formula	symmetry	system	functional	remark	result
SiCl2CH2CHCH2(a) → SiClCH2CHCH2(a) + Cl(a) on the Si-terminated (111) face of CoSi2	-	-	RPBE//rev-vdW-DF2	not checked against measurements	surface reaction energy ΔE, each adsorbate in its own cell 0.19 eV
addition channel of the gas-phase MoOF4 + SiH4 reaction leading to Mo(SiH3)(OH)F4	-	-	PW6B95-D3(BJ)//ωB97X-D3(BJ)	not checked against measurements	enthalpy of activation at 298 K (singlet pathway, from separated reactants) 218.3 kJ mol⁻¹
amorphous oxide of In and Zn in the atomic ratio 1:2	-	In atom (bonded to 4 O and 1 H; to 5 O without the defect; 1.93 Å from the defect) at an O vacancy holding one H (charge +1; as H on metal; the missing O was bonded to 4 In; nearest metals In at 1.9 Å, In at 2.2 Å, In at 2.5 Å, Zn at 2.9 Å and In at 2.9 Å)	DFT (r2SCAN)	not checked against measurements; a learned potential made the glass; without the cell's charged background, about 0.2 eV higher per unit of positive charge; with the core hole its sign may differ	initial-state indium 1s core-electron binding energy minus its mean value in the film without defects 0.85 eV; defect-induced initial-state shift in the In 1s binding energy of the same atom 0.42 eV
reaction PhEt* + O* → cyclo[C(CHCH3)CHCHCHCHCH]* + OH* on Ru(10-11)	-	PhEt: ethylbenzene	optB88-vdW//rev-vdW-DF2	not checked against measurements	surface reaction energy ΔE, each adsorbate in its own cell -0.08 eV
wurtzite AlN with La on 16.7% of the cation sites	-	stress-free, one quasi-random Al40La8N48 cell, single domain	r²SCAN+rVV10	this method missed its lab check	piezoelectric modulus d33 5.7 pm/V; piezoelectric modulus d31 -2.8 pm/V; piezoelectric modulus d15 -7.2 pm/V; film piezoelectric modulus d33,f under substrate clamping, along c 3.78 pm/V
sinoite (disilicon dinitride oxide)	-	Al interstitial	DFT (r2SCAN)	the guest may have taken a host atom's site	d_NN(Al–O) at q = 0 1.72 Å; d_NN(Al–O) at q = -1 1.73 Å
dissociative electron attachment to gas-phase AsF2 yielding F⁻ and AsF	-	-	B2GP-PLYP-D3(BJ)//ωB97X-D3(BJ)	not checked against measurements	thermodynamic energy threshold E_thr at 0 K 1.17 eV
perovskite SrTiO3	-	(111) film at +1% biaxial strain, space group Cc	r²SCAN+rVV10	not checked against measurements	ECN of Ti 5.8; maximum displacement of titanium atoms from their ideal sites 0.10 Å; maximum displacement of oxygen atoms from their ideal sites 0.13 Å
InGaZnO4 (amorphous, low density, 4.75 g/cm³)	-	Ga atom (bonded to 4 O at 1.85 to 1.88 Å), undefected host, quenched structure no. 5	HSE06 on r²SCAN geometries	such values missed their lab check; a learned potential made the glass	⁷¹Ga C_Q 5.9 MHz
clean Si(001)-(2×1) with one Sb atom in the nearest equivalent top-layer site not bonded to the reaction site	-	reaction SiH2Cl2(g) → SiHCl2* + H* (dissociative adsorption) at the two atoms of one dimer (bare Si and bare Si), 2.36 nm² supercell	r²SCAN+rVV10	not checked against measurements	adsorption energy prior to reaction, negative for binding -0.43 eV; ΔE_rxn from the separated reactants to the product -2.45 eV; reaction energy at the most stable site found, from separated reactants to product -2.53 eV
gaseous IrCp(CO)2	-	name: dicarbonyl(cyclopentadienyl)iridium	ωB97M-V//ωB97X-D3(BJ)	-	change in cation energy upon geometry optimization from the neutral structure -0.31 eV
the gas-phase dissociative ionization e⁻ + CoH → Co + H⁺ + 2 e⁻	-	-	B2GP-PLYP-D3(BJ)//ωB97X-D3(BJ)	not checked against measurements; the double hybrid and the other functionals disagree; spin-contaminated; an electronic state is unsure	thermodynamic energy threshold E_thr at 0 K 15.42 eV
an O vacancy near the interface of amorphous Al2O3 on bixbyite In2O3(001)	-	0.1 Å into the bixbyite In2O3 from interface 2, total charge 0, reaction: the O vacancy + H2 → 2 H on its cations	HISS + transition-state theory with a kT/h prefactor	one path at one site in one model; may include a change elsewhere in the stack; more than one step, with one saddle converged; not checked against measurements	log₁₀ of the forward reaction rate (s⁻¹) including zero-point energy at 125 °C -2.8; log₁₀ of the forward reaction rate (s⁻¹) including zero-point energy at 400 °C 3.8; log10 of the ZPE-corrected reverse rate constant in s⁻¹ at 125 °C -11.1; log10 of the ZPE-corrected reverse rate constant in s⁻¹ at 400 °C -1.0
Sr3Ti2O7 in the Ruddlesden-Popper structure with 4 substitutional Pb on the Sr sublattice per 2-formula-unit cell	-	lowest arrangement found, stress-free, space group C2/m, the ideal Ruddlesden-Popper cell's axes a ≤ b	r²SCAN+rVV10	this method missed its lab check; functionals give different space groups	frequency of the a-polarised soft phonon 136 cm^-1; frequency of the b-polarised soft phonon 111 cm^-1; soft-mode frequency (E ∥ c) 77 cm^-1; soft-mode fraction of the ionic dielectric constant along a 0.50; b-axis soft-mode contribution normalized to the b-axis ionic dielectric constant 0.18; soft-mode fraction of the ionic dielectric constant along c 0.34
clean Ge(001)-2×1	-	reaction SiH4(g) → SiH3* + H* (dissociative adsorption; SiH3 goes to the Ge atom and H to the Ga atom) at the two atoms of one dimer (bare Ge and bare Ga), 2.56 nm² cell	transition-state theory on r²SCAN+rVV10	this method missed its lab check on barriers	log₁₀ of the rate of crossing the barrier from the gas, per free site, in s⁻¹, at p = 1 Torr and T = 300 °C -0.6; log₁₀ of the rate of crossing the barrier from the gas, per free site, in s⁻¹, at p = 1 Torr and T = 400 °C 0.0; log₁₀ of the rate of crossing the barrier from the gas, per free site, in s⁻¹, at p = 1 Torr and T = 500 °C 0.4; log10[k(300 °C)/s⁻¹], starting from the adsorbed state 5.9; log10[k(400 °C)/s⁻¹], starting from the adsorbed state 6.8; log10[k(500 °C)/s⁻¹], starting from the adsorbed state 7.4
a-HfO2 functionalized with OH at 6.7 groups/nm²	-	surface Hf atom (bonded to 6 O, and to N of the adsorbate; 1.4 Å below the adsorbate-free surface's top heavy atom) beside intact adsorbed Zr(NMe2)4, adsorbate coverage of 0.84 per nm²	PBEsol ΔSCF on r²SCAN+rVV10 geometries	its lab check passed, but had no case like this; one small patch, and a learned potential made the glass; at best metastable, as a reacted form is lower; a bond of the surface opens; less sure for a transition metal in a compound	binding energy offset of the hafnium 4f7/2 photoemission peak from the substrate's own peak 0.47 eV
O vacancy in amorphous In–Ga–O with a cation ratio In:Ga of 2:1	-	averaged over sites	HISS + transition-state theory with r²SCAN prefactors	a learned potential made the glass; not checked against measurements	log10(k/s⁻¹) for the lowest-barrier vacancy jump at 100 °C, q = +2 4.6; log10(k/s⁻¹) for the lowest-barrier vacancy jump at 250 °C, q = +2 7.0; log10(k/s⁻¹) for the lowest-barrier vacancy jump at 400 °C, q = +2 8.2
β-Si3N4(0001) with 6.0 NH2/nm² and 6.0 NH/nm²	-	band of the antisymmetric deformation of CH3 bonded to Si (6 modes per cell) at the reacting site after the step N-H* + SiMe3Cl → N-SiMe3* + HCl, 1.5 nm² surface cell	rev-vdW-DF2	not checked against measurements; the product may have lower forms	IR intensity per cell with the field normal to the surface 5.2 km/mol
polar orthorhombic (Pca21) Hf0.5Zr0.5O2 with Si on 6.25% of the cation sites	-	stress-free, one quasi-random Hf15Zr15Si2O64 cell	DFT (r2SCAN)	not checked against measurements	average high-frequency dielectric constant ε_∞ 4.74
unimolecular decomposition of SiHF2(g) to SiHF(g) and F(g)	-	-	r²SCAN-D4//ωB97X-D3(BJ)	not checked against measurements	bond cleavage energy at 0 K 5.50 eV
magnesium aluminate spinel	No. 227	Ba-on-Mg substitution	hybrid DFT (HSE06)	-	minimum stable charge q_min 0.00 e
gas-phase reaction SiH2(PH3) → SiH2 + PH3	-	-	ωB97M-V//PBE0-D3(BJ)	not checked against measurements	bond-breaking enthalpy at 298 K 95.8 kJ mol⁻¹; ΔG_r at 298 K and 1 bar 56 kJ mol⁻¹; ΔG_r at 500 K and 1 bar 28 kJ mol⁻¹; ΔG_r at 700 K and 1 bar 2 kJ mol⁻¹
aqueous cleavage of the Si-O bond of Si(CH3)(OH)2-OSiH3 (a cluster model of a low-k organosilicate) by HF with acetic acid	-	microsolvated by 3 additional H2O, c(preassociated etchant) = 1 mol/L, associative path	PBE0-D3(BJ)/SMD//B3LYP-D4	this method missed its lab check; the change with temperature is unreliable	log₁₀(k_TST/s⁻¹) per bond (80 °C, [preassociated etchant] = 1 M) 2.4
wurtzite cadmium selenide	No. 186	Si-on-Cd substitution, growth conditions chosen to minimise the dopant's formation energy, chemical potentials of 0 eV (Si) and -0.61 eV (Cd) referenced to the elements	r²SCAN+rVV10 with HSE06 band edges	not checked against measurements	defect formation energy ΔH_D,q (q = +2, E_F = E_V) -1.10 eV; E_form (E_F at midgap) 0.49 eV